S$_3$Se$_2$Y$_6$ [C2/m], Lu$_{\mathrm{Y}}$ defect (next to 6 S), on 1 of 18 sublattice sites / HSE06 hybrid DFT / D(E) averaged from about 0.4 eV below to about 0.4 eV above E$_F$ 0.486 states/eV per atom
Ta2Co [I4/mcm], Ni substituting for Co, 1 in 8 / DFT (PBEsol) / D(E) averaged from about 0.4 eV below to about 0.4 eV above E$_F$ 0.902 states/eV per atom
B$_2$W$_3$ [P4/mbm] / DFT (PBEsol) / D(E) averaged from about 0.4 eV below to about 0.4 eV above E$_F$ 0.437 states/eV per atom
AsMgPd$_2$ [Pnma] / DFT (PBEsol) / D(E) averaged from about 0.4 eV below to about 0.4 eV above E$_F$ 0.327 states/eV per atom / G$_H$ 37.91 GPa / VRH-averaged elastic modulus E 102.9 GPa / Hill-averaged Poisson ratio 0.357 / speed of sound (longitudinal, polycrystalline) 4.637 km s⁻¹ / aggregate shear-wave velocity V$_S$ 2.187 km s⁻¹